Computed values

compound	symmetry	theory	net magnetization [μB/atom]
pyrochlore In₂Mn₂O₇	-	r2SCAN+rVV10	0.55
SnRhLa	P6̄2m, no. 189	r²SCAN	0.00